Simulation summary

[scalar-relativistic r2SCAN] aluminum–yttrium neutral-atom pair in isolation, lowest-energy state found, ratio of the interatomic potential to the unscreened nuclear repulsion (remark: not checked against measurements): screening function (0.5 Å apart) = 0.0714, screening function (0.6 Å apart) = 0.0480, screening function (0.7 Å apart) = 0.0337, screening function (0.8 Å apart) = 0.0250, screening function (0.9 Å apart) = 0.0191, screening function (1 Å apart) = 0.0146
[scalar-relativistic r2SCAN] nickel–krypton neutral-atom pair in isolation, lowest-energy state found, ratio of the interatomic potential to the unscreened nuclear repulsion (remark: not checked against measurements): screening function (0.25 Å apart) = 0.177, screening function (0.3 Å apart) = 0.140, screening function (0.35 Å apart) = 0.108, screening function (0.4 Å apart) = 0.0851, screening function (0.45 Å apart) = 0.0686, screening function (0.5 Å apart) = 0.0558
[scalar-relativistic r2SCAN] an isolated pair of neutral Ar and Cs atoms, lowest electronic state found, the interaction energy over the bare nuclei's repulsion (remark: not checked against measurements): screening function (2 Å apart) = 0.00112, screening function (2.2 Å apart) = 0.000660, screening function (2.4 Å apart) = 0.000377, screening function (2.6 Å apart) = 0.000210, screening function (2.8 Å apart) = 0.000114, screening function (3 Å apart) = 6.12e-05
[scalar-relativistic r2SCAN] rhenium–mercury neutral-atom pair in isolation, lowest-energy state found, ratio of the interatomic potential to the unscreened nuclear repulsion (remark: not checked against measurements; lacks spin-orbit coupling, which matters here): screening function (1.2 Å apart) = 0.00188, screening function (1.3 Å apart) = 0.00134, screening function (1.4 Å apart) = 0.000961, screening function (1.5 Å apart) = 0.000692, screening function (1.6 Å apart) = 0.000497, screening function (1.8 Å apart) = 0.000253
[scalar-relativistic r2SCAN] oxygen–lead neutral-atom pair in isolation, lowest-energy state found, ratio of the interatomic potential to the unscreened nuclear repulsion (remark: not checked against measurements; lacks spin-orbit coupling, which matters here): screening function (0.9 Å apart) = 0.0120, screening function (1 Å apart) = 0.00836, screening function (1.1 Å apart) = 0.00564, screening function (1.2 Å apart) = 0.00353, screening function (1.3 Å apart) = 0.00198, screening function (1.4 Å apart) = 0.000885
[scalar-relativistic r2SCAN] chromium–krypton neutral-atom pair in isolation, lowest-energy state found, ratio of the interatomic potential to the unscreened nuclear repulsion (remark: not checked against measurements): screening function (1.2 Å apart) = 0.00521, screening function (1.3 Å apart) = 0.00380, screening function (1.4 Å apart) = 0.00279, screening function (1.5 Å apart) = 0.00204, screening function (1.6 Å apart) = 0.00150, screening function (1.8 Å apart) = 0.000827
[scalar-relativistic r2SCAN] potassium–krypton neutral-atom pair in isolation, lowest-energy state found, ratio of the interatomic potential to the unscreened nuclear repulsion (remark: not checked against measurements): screening function (3.25 Å apart) = 3.22e-05, screening function (3.5 Å apart) = 1.86e-05
[scalar-relativistic r2SCAN] fluorine–silicon neutral-atom pair in isolation, lowest-energy state found, ratio of the interatomic potential to the unscreened nuclear repulsion (remark: not checked against measurements): screening function (0.1 Å apart) = 0.523, screening function (0.125 Å apart) = 0.459, screening function (0.15 Å apart) = 0.407, screening function (0.2 Å apart) = 0.327, screening function (0.25 Å apart) = 0.261, screening function (0.3 Å apart) = 0.208